{"formula": "monoclinic Fe2Pd8Al", "sg": "No. 12", "xc": "r2SCAN", "ρ × λ (worst axis) [×10⁻¹⁶ Ω m²]": 16.4, "transport spin polarization P_t [%]": 57}
{"formula": "monoclinic AgSbTe", "sg": "No. 12", "xc": "r2SCAN+rVV10", "ρ × λ (worst axis) [×10⁻¹⁶ Ω m²]": 38.7}
{"formula": "Zr3Pd4As4", "sg": "Pm", "xc": "r2SCAN", "ρ × λ (worst axis) [×10⁻¹⁶ Ω m²]": 214}
{"formula": "tetragonal NpMo2O6", "sg": "No. 136", "xc": "r2SCAN+U", "ρ × λ (worst axis) [×10⁻¹⁶ Ω m²]": 88.7, "transport spin polarization P_t [%]": 100}
{"formula": "orthorhombic HfRhAl", "sg": "No. 62", "xc": "r2SCAN", "ρ × λ (worst axis) [×10⁻¹⁶ Ω m²]": 29.9}
{"formula": "tetragonal CaPd2SnSb", "sg": "No. 129", "xc": "r2SCAN", "ρ × λ (worst axis) [×10⁻¹⁶ Ω m²]": 16.5}
{"formula": "Y2AgGe", "sg": "P21/m", "xc": "r2SCAN", "ρ × λ (worst axis) [×10⁻¹⁶ Ω m²]": 39.2, "transport spin polarization P_t [%]": 34}
{"formula": "Ni5AlSb", "sg": "P4/mmm", "xc": "r2SCAN", "ρ × λ (worst axis) [×10⁻¹⁶ Ω m²]": 26.0}
{"formula": "AgGaSn3", "sg": "C2/m", "xc": "r2SCAN", "ρ × λ (worst axis) [×10⁻¹⁶ Ω m²]": 23.2}
{"formula": "trigonal Ti4Al2CN", "sg": "No. 164", "xc": "r2SCAN", "ρ × λ (worst axis) [×10⁻¹⁶ Ω m²]": 22.7}
{"formula": "hexagonal Sc4MgC2S", "sg": "No. 187", "xc": "r2SCAN", "ρ × λ (worst axis) [×10⁻¹⁶ Ω m²]": 389, "transport spin polarization P_t [%]": -27}
{"formula": "Y4NiIn3", "sg": "P4/mmm", "xc": "r2SCAN", "ρ × λ (worst axis) [×10⁻¹⁶ Ω m²]": 26.6}
{"formula": "tetragonal VNi12Si3", "sg": "No. 123", "xc": "r2SCAN", "ρ × λ (worst axis) [×10⁻¹⁶ Ω m²]": 85.3, "transport spin polarization P_t [%]": 5}
{"formula": "tetragonal ScAuIn2", "sg": "No. 139", "xc": "r2SCAN", "ρ × λ (worst axis) [×10⁻¹⁶ Ω m²]": 30.4}
{"formula": "triclinic Ce4Ga2O4S5", "sg": "No. 1", "xc": "r2SCAN", "ρ × λ (worst axis) [×10⁻¹⁶ Ω m²]": 207, "transport spin polarization P_t [%]": 100}
{"formula": "monoclinic Mg3PdGa3", "sg": "No. 12", "xc": "r2SCAN", "ρ × λ (worst axis) [×10⁻¹⁶ Ω m²]": 29.4}
{"formula": "rhombohedral SrCa2Ni9", "sg": "No. 166", "xc": "r2SCAN", "ρ × λ (worst axis) [×10⁻¹⁶ Ω m²]": 20.2, "transport spin polarization P_t [%]": 17}
{"formula": "Ti6ZnAl2", "sg": "C2/m", "xc": "r2SCAN", "ρ × λ (worst axis) [×10⁻¹⁶ Ω m²]": 61.6}
{"formula": "hexagonal Ti6IrSe2", "sg": "No. 189", "xc": "r2SCAN", "ρ × λ (worst axis) [×10⁻¹⁶ Ω m²]": 38.3}
{"formula": "monoclinic VW2Pt8", "sg": "No. 12", "xc": "r2SCAN", "ρ × λ (worst axis) [×10⁻¹⁶ Ω m²]": 25.8}
{"formula": "tetragonal La2CoIr3Ge4", "sg": "No. 115", "xc": "r2SCAN", "ρ × λ (worst axis) [×10⁻¹⁶ Ω m²]": 56.8}
{"formula": "Ir2GeAs", "sg": "Pmc21", "xc": "r2SCAN", "ρ × λ (worst axis) [×10⁻¹⁶ Ω m²]": 53.0}
{"formula": "tetragonal SrAg3Ga", "sg": "No. 107", "xc": "r2SCAN", "ρ × λ (worst axis) [×10⁻¹⁶ Ω m²]": 15.1}
{"formula": "orthorhombic Ca2In", "sg": "No. 62", "xc": "r2SCAN", "ρ × λ (worst axis) [×10⁻¹⁶ Ω m²]": 62.3}